| Formula | Space group | Case | Theory | Result |
|---|---|---|---|---|
| CuIn | P6/mmm | - | r²SCAN+rVV10 | magnetic moment per atom 0.00 μB per atom |
| Ga2ZnHf | P4/mmm, No. 123 | (101) surface | DFT (PBEsol) | surface energy 1.62 J m-2 |
| Nb8V2Re4O7 | P4/mmm | - | Meep, on r²SCAN | polarization extinction ratio (PER) of the wire grid at 365 nm 34.1 dB; pass-axis transmittance of the wire grid at 365 nm 64 % |
| ordered GeSe0.5S0.5 | P2_1/m, No. 11 | - | optB86b-vdW | magnetic moment per atom 0.00 μB per atom |
| AlGa3Li2As2Te4 | Cm, No. 8 | - | an optimally tuned hybrid (PBE-based) | tuned short-range exact-exchange mixing parameter 35.4 %; Wannier spread Ω of the orbital used for tuning 2.74 Å² |
| Hf2ZrN4 | Cmcm | - | DFT (r2SCAN) | theoretical bandgap 0.25 eV |
| InCdMgAsSe2 | P3m1, No. 156 | (01-13) surface | DFT (r2SCAN) | surface energy 0.53 J m-2 |
| Ni2Ge3O8 | C2/m, No. 12 | - | r²SCAN+U | D_calc 5.79 g/cm³; ΔE vs. competing phases 78 meV per atom |
| Si3C2S2 | P-4m2, No. 115 | temperature: 300 | Boltzmann equation in r²SCAN+D4 | directionally averaged lattice thermal conductivity κL at 300 K from the r2SCAN phonon BTE 111.21 W/(m K); minimum over directions of the lattice thermal conductivity (LTC) at 300 K using r²SCAN with a dispersion correction 6.47 W/(m K); anisotropy factor κ_lat(max)/κ_lat(min) at T = 300 K from the BTE with the r2SCAN meta-GGA 25.28; mean relative phonon linewidth at 300 K (dispersion-corrected r2SCAN) 0.3 %; fraction of the phonon thermal conductivity carried by interband tunneling at 300 K (r2SCAN BTE) 0.09 % |
| V5WSi2 | Pmn21 | - | linear response in r²SCAN | EPC constant λ 1.33 |
| wurtzite BN | - | (10-10) surface | r²SCAN+rVV10 | surface energy 2.49 J m-2 |
| RuLiP | P4/nmm, No. 129 | - | DFT (r2SCAN) | Allen-Dynes logarithmic average frequency ωln calculated with the r2SCAN functional 19.9 meV; r2SCAN product λ⟨ω²⟩ of EPC constant and mean square phonon frequency 183 meV² |